First-principles data

1. SrPd2In in R-3m: r2SCAN unit cell dimension a 4.627 Å, cell parameter along the c axis 15.48 Å
2. PbS2 in Pa-3, (001) surface, 10.3 Å film: r2SCAN+SOC E_vac − E_CBM 3.51 eV